Calculated properties

Q: What does r2SCAN+D3(BJ)-ATM give for BaNb2O6 (barium metaniobate) (#55)?
A: The hole conductivity effective mass (directional harmonic mean) is 1.867 mₑ.

Q: What does MACE-MPA-0+D3(BJ) (machine-learned potential) give for Ba2 Br2 Hg1 O2 (#12)?
A: The formation enthalpy is -2.19 eV atom⁻¹.

Task: estimate the r2SCAN+SOC result for a Co3 Ir4 Ru1(110) slab (#123) (film thickness 3.7 Å).
Answer: WF 5.05 eV

Q: What does PET-OMat-S (machine-learned potential) give for Ti4Fe2As3 (Amm2)?
A: The isotropic shear modulus μ (Hill approximation) is 74.92 GPa, the E_VRH is 191.1 GPa, the Poisson's ratio (Voigt–Reuss–Hill average) is 0.275, the longitudinal sound velocity vl (polycrystalline) is 6.026 km s⁻¹, the transverse elastic wave velocity in the polycrystal is 3.357 km s⁻¹ and the Debye temperature (elastic) is 454.8 K.